Simulation summary

- TiHfGeSi3 in C2, (100) surface plane, 8.6 Å film: PBE work function 4.13 eV
- SnWS3Se, two-dimensional structure: PBE (remark: doubtful) work function 5.83 eV
- CuNaAs in P63/mmc, (11-20) surface plane, 6.1 Å film: r²SCAN work function 4.32 eV
- hcp Al in P63/mmc, (0001) surface, 9.4 Å film: PBE work function 4.03 eV [expt.: Al (Fm-3m): work function = 4.25 eV (approximate value)]
- CaN2 in I4/mmm, (100) surface, 5.3 Å film: LDA work function 2.90 eV
- MoReS4 in Cm, sheet, 2 layers: vdW-DF-cx work function 4.55 eV
- tetragonal WSi2 in I4/mmm, (110) surface, 4.5 Å film: AM05 work function 4.38 eV [expt.: WSi2 (I4/mmm): work function = 4.7 eV (300 K)]
- Si2CGe in R3m, (11-20) surface, 6.8 Å film: PBE+D3(BJ) work function 4.64 eV
- NiPtCo in P4/nmm, (100) surface plane, 3.9 Å film: PBEsol work function 4.82 eV
- Mg2Li in P63/mmc, (0001) surface plane, 15.1 Å film: r2SCAN+D3(BJ) work function 3.93 eV
- SrCu2O3 in Cmmm, (100) surface, 6.0 Å film: PBE work function 4.09 eV
- cobalt disilicide, (111) surface slab, about 12 Å thick: PBEsol work function 5.05 eV
- cobalt aluminide, (110) surface slab, about 8 Å thick, with Ga for the outermost Al: PBE work function 4.64 eV
- CuSn4 in Ccce, (110) surface, 11.1 Å film: r²SCAN work function 4.25 eV
- BiSbTe3, neutral bismuth-site vacancy in a sheet, 20-atom cell: PBE (remark: doubtful) work function 5.19 eV
- GaAu in Pnma, (001) surface plane, 9.7 Å film: optB88-vdW work function 4.34 eV
- Ni3Hf in R-3m, (0001) surface plane, 19.0 Å film: PBEsol work function 4.64 eV
- MoGeSi in I4mm, (110) surface plane, 4.6 Å film: PBEsol work function 4.31 eV
- Mo2WTaS8 in Cm, two-dimensional structure, 2 layers: r2SCAN+rVV10 work function 5.94 eV
- rock-salt yttrium monoselenide in Fm-3m, (001) surface plane, 8.5 Å film: PBEsol work function 2.64 eV
- LiLaVO4 in P4/nmm, (100) surface, 3.8 Å film: PBE work function 2.61 eV
- Al5Mo in P6322, (10-10) surface plane, 4.3 Å film: PBEsol work function 4.46 eV
- Pd2LaSb2 in P4/nmm, (100) surface plane, 7.0 Å film: r2SCAN+rVV10 work function 4.18 eV
- Ta2MoCo in Fm-3m, (110) surface, 4.4 Å film: PBE work function 4.08 eV